{"compound": "Rh(cod) adsorbed on Rh(211)", "system": "cod: 1,5-cyclooctadiene", "method": "optB88-vdW//rev-vdW-DF2", "remark": "the same calculation in rev-vdW-DF2 missed its lab check", "formation energy (reference species: Rh(s), CH4(g), H2(g)) [eV]": 5.63}
{"compound": "AlH3Cl adsorbed on Al-terminated θ-CuAl2(001)", "method": "rev-vdW-DF2", "remark": "this method missed its lab check", "formation energy (reference species: Al(s), HCl(g), H2(g)) [eV]": -2.33}
{"compound": "Ru(cod)(CO) adsorbed on Ru(0001)", "system": "cod: 1,5-cyclooctadiene", "method": "RPBE//rev-vdW-DF2", "remark": "the same calculation in rev-vdW-DF2 missed its lab check", "formation energy ΔEf with respect to solid ruthenium and gaseous CH4, H2O and H2 [eV]": 10.71}
{"compound": "substitutional N at the O site in a-InGaZnO with In:Ga:Zn = 2:3:1", "system": "mean over 5 sites with 2 In + 1 Ga around the defect's anion, Fermi level at the conduction band minimum, against ½N2 and ½O2", "method": "HSE", "remark": "a learned potential made the glass; not checked against measurements, and a related check on crystals missed; a single hole may be bound too weakly", "formation energy of the defect in the 0 charge state [eV]": 4.69}
{"compound": "Mo((CH3)3CN)2(N(CH3)2)2(NH) adsorbed on Mo/N-terminated β-Mo2N(001)", "method": "RPBE//rev-vdW-DF2", "remark": "the same calculation in rev-vdW-DF2 missed its lab check", "formation energy ΔEf with respect to solid molybdenum and gaseous CH4, NH3 and H2 [eV]": 12.57}
{"compound": "F_i in a-InGaZnO4 (quench rate 3 K/ps)", "system": "at a site where it rests at charge -1 as a fluoride ion, with F bonded to Ga at 1.99 Å, In at 2.19 Å, Fermi level at the conduction band minimum, against ½F2", "method": "HSE06 (relaxed in HSE06)", "remark": "a learned potential made the glass; not checked against measurements; one site in one model", "formation energy of the defect in the -1 charge state [eV]": -3.55}
{"compound": "V_O-2H complex in a-InGaZnO with In:Ga:Zn = 2:1:1", "system": "mean over sites, Fermi level at the conduction band minimum, against ½O2 and ½H2", "method": "HSE", "remark": "a learned potential made the glass; not checked against measurements", "formation energy of the defect in the +2 charge state [eV]": 2.67, "formation energy of the defect in the 0 charge state [eV]": 3.96}
{"compound": "V_O in amorphous In-Ga-Zn-O (In:Ga:Zn = 1:2:1 at. ratio)", "system": "mean over sites, Fermi level at the conduction band minimum, against ½O2", "method": "HSE06 (relaxed in HSE06)", "remark": "a learned potential made the glass; not checked against measurements", "formation energy of the defect in the +2 charge state [eV]": 4.04, "formation energy of the defect in the 0 charge state [eV]": 3.59}